First-principles data

Within GGA-PBEsol, triclinic Ge2 O5 Sr1 (P1̄) is found to have a lowest photon energy hν with α ≥ 10 μm⁻¹ of 4.084 eV, an optical reflectance for 589 nm light of 12.30 %, a RI at 589 nm of 2.081, a k (589 nm) of 0.000, a RI at 193 nm of 2.203 and a k (193 nm) of 0.637. In experiments on Be1 O1 (hexagonal, P63mc), the refractive index is 1.72 (at 589 nm). tetragonal Be1 O1 (P4₂/mnm) was studied in B3PW91, where its lowest photon energy hν with α ≥ 10 μm⁻¹ equals 10.08 eV, its optical reflectance for 589 nm light equals 5.571 %, its RI at 589 nm equals 1.618, its k (589 nm) equals 0.000, its RI at 193 nm equals 1.706 and its k (193 nm) equals 0.000. Within GGA-PBEsol, Mg4ZnSTe2Se2 (P1) is found to have a lowest photon energy hν with α ≥ 10 μm⁻¹ of 3.271 eV, an optical reflectance for 589 nm light of 22.04 %, a RI at 589 nm of 2.769, a k (589 nm) of 0.014, a RI at 193 nm of 2.045 and a k (193 nm) of 1.997. Within HSE06 hybrid DFT, BiYO3 (Pna21) is found to have a lowest photon energy hν with α ≥ 10 μm⁻¹ of 4.507 eV, an optical reflectance for 589 nm light of 14.86 %, a RI at 589 nm of 2.255, a k (589 nm) of 0.000, a RI at 193 nm of 2.467 and a k (193 nm) of 1.337.